Compound, Symmetry, System, Functional, Result
AuRhSe2, P63/mmc, +2.25% [0001]/[11-20] shear strain, DFT-r2SCAN, E(ε) − E(0) 0.438 meV per atom; shearing stress 0.281 GPa
Ga4Al3P3Sb4, R3m, +1.6% biaxial strain in the (0001) plane, DFT-r2SCAN, E(ε) − E(0) 5.389 meV per atom; mean in-plane normal stress in the tension-positive convention 2.145 GPa